First-principles data

crystal, symmetry, method, vibrational free energy (50 K) [meV/atom], vibrational free energy (100 K) [meV/atom], vibrational free energy (200 K) [meV/atom], vibrational free energy (298 K) [meV/atom], vibrational free energy (600 K) [meV/atom], vibrational free energy (1000 K) [meV/atom]
Ho3GaO6, Cmc21, r²SCAN, 61, 59, 49, 31, -61, -239
NaP4N7, C2/c, r²SCAN, 112, 111, 107, 97, 42, -81
Zr3N2, #71, r²SCAN, 56, 55, 45, 27, -68, -249
La4NS3Cl3, #186, r²SCAN, 32, 28, 7, -24, -161, -402
MgPd3O6, Cmmm, r²SCAN, 74, 73, 66, 53, -23, -178
Nd2HgO4, C2/m, r²SCAN, 51, 48, 34, 11, -98, -300
PtBaGe3, #107, r²SCAN, 23, 18, -6, -42, -194, -456
CdTbRbTe3, #63, r²SCAN+rVV10, 15, 6, -27, -71, -253, -555
CH5FO4PSc, #19, r²SCAN+rVV10, 170, 168, 162, 150, 89, -36
CuP2O6, #15, r²SCAN, 97, 95, 87, 74, 1, -146
CaB2O4-I, -, r²SCAN, 110, 109, 102, 89, 22, -116
InGeTe3, #148, r²SCAN+rVV10, 20, 12, -17, -57, -225, -508